Task: estimate the r²SCAN result for U2Tc3Si5 [P4/mnc].
Answer: shear elastic modulus 76.0 GPa, Young's modulus of elasticity 197 GPa, transverse contraction ratio 0.30, crystal density 9.18 g/cm³, bulk modulus 162 GPa and universal anisotropy 0.48

Task: estimate the r²SCAN result for Ti4PdIn5 [P4/mmm].
Answer: shear elastic modulus 55.9 GPa, Young's modulus of elasticity 141 GPa, transverse contraction ratio 0.26, crystal density 7.68 g/cm³, bulk modulus 97.1 GPa and universal anisotropy 0.64

Q: What does r²SCAN give for La2Ag5Al3 [P-4m2]?
A: The shear elastic modulus is 20.6 GPa, the Young's modulus of elasticity is 56.7 GPa, the transverse contraction ratio is 0.37, the crystal density is 6.83 g/cm³, the bulk modulus is 74.5 GPa and the universal anisotropy is 0.23.

Q: What does r2SCAN+rVV10 give for SrCa4Te5 [I4/mmm]?
A: The shear elastic modulus is 26.3 GPa, the Young's modulus of elasticity is 64.8 GPa, the transverse contraction ratio is 0.23, the crystal density is 4.45 g/cm³, the bulk modulus is 40.3 GPa and the universal anisotropy is 0.67.

Task: estimate the r²SCAN result for Y4C2F [Imma].
Answer: shear elastic modulus 51.5 GPa, Young's modulus of elasticity 128 GPa, transverse contraction ratio 0.24, crystal density 4.98 g/cm³, bulk modulus 83.5 GPa and universal anisotropy 0.45

Q: What does r2SCAN+U give for FeInO3 [R-3]?
A: The shear elastic modulus is 77.6 GPa, the Young's modulus of elasticity is 205 GPa, the transverse contraction ratio is 0.32, the crystal density is 6.33 g/cm³, the bulk modulus is 193 GPa and the universal anisotropy is 0.20.

Q: What does r²SCAN give for La2MgZn4Al3 [P-4m2]?
A: The shear elastic modulus is 47.2 GPa, the Young's modulus of elasticity is 116 GPa, the transverse contraction ratio is 0.23, the crystal density is 5.19 g/cm³, the bulk modulus is 70.2 GPa and the universal anisotropy is 0.20.

Q: What does r²SCAN give for SrPd3Se4 [Pm-3n]?
A: The shear elastic modulus is 28.1 GPa, the Young's modulus of elasticity is 75.9 GPa, the transverse contraction ratio is 0.35, the crystal density is 6.79 g/cm³, the bulk modulus is 83.8 GPa and the universal anisotropy is 0.01.

Task: estimate the r²SCAN result for K2SrVB5O12 [P2_1].
Answer: shear elastic modulus 23.6 GPa, Young's modulus of elasticity 61.4 GPa, transverse contraction ratio 0.30, crystal density 2.80 g/cm³, bulk modulus 46.9 GPa and universal anisotropy 1.2

Task: estimate the r2SCAN+U result for CaMoSiO5 [C2/c].
Answer: shear elastic modulus 54.6 GPa, Young's modulus of elasticity 143 GPa, transverse contraction ratio 0.31, crystal density 4.17 g/cm³, bulk modulus 122 GPa and universal anisotropy 2.2

Task: estimate the r²SCAN result for TiNb3Al2C2 [P3m1].
Answer: shear elastic modulus 122 GPa, Young's modulus of elasticity 297 GPa, transverse contraction ratio 0.22, crystal density 5.85 g/cm³, bulk modulus 176 GPa and universal anisotropy 0.07

Q: What does r²SCAN give for EuBN2 [R-3c]?
A: The shear elastic modulus is 58.1 GPa, the Young's modulus of elasticity is 152 GPa, the transverse contraction ratio is 0.31, the crystal density is 6.66 g/cm³, the bulk modulus is 119 GPa and the universal anisotropy is 1.4.
As measured, it has a density of 6.79 g/cm³ (trigonal, X-ray density).

Q: What does r2SCAN+U give for Mg2HfVO6 [P1]?
A: The shear elastic modulus is 94.1 GPa, the Young's modulus of elasticity is 240 GPa, the transverse contraction ratio is 0.28, the crystal density is 5.84 g/cm³, the bulk modulus is 180 GPa and the universal anisotropy is 0.11.

Task: estimate the r²SCAN result for Li8ThSe6 [R-3].
Answer: shear elastic modulus 22.7 GPa, Young's modulus of elasticity 56.6 GPa, transverse contraction ratio 0.25, crystal density 4.11 g/cm³, bulk modulus 37.0 GPa and universal anisotropy 0.19

Task: estimate the r²SCAN result for NiIr4Ga5 [P4/mmm].
Answer: shear elastic modulus 51.2 GPa, Young's modulus of elasticity 143 GPa, transverse contraction ratio 0.40, crystal density 14.5 g/cm³, bulk modulus 228 GPa and universal anisotropy 4.6

Task: estimate the r2SCAN+U result for SrMn(AsO4)2 [C2/m].
Answer: shear elastic modulus 49.0 GPa, Young's modulus of elasticity 119 GPa, transverse contraction ratio 0.22, crystal density 4.43 g/cm³, bulk modulus 62.2 GPa and universal anisotropy 0.92